Simulation summary

ωB97M-V/SMD//B3LYP-D4 with no outer waters run on [Co(C5H7O2)(H2O)4]²⁺ complex in water, octahedral, singlet, ligand bound by 2 carbonyl O; ligand, in any protonation state: acetylacetonate finished: Wiberg bond order from Co to the ligand's carbonyl O = 0.47, lowest Wiberg bond order from Co to water = 0.28, highest Wiberg bond order from Co to water = 0.34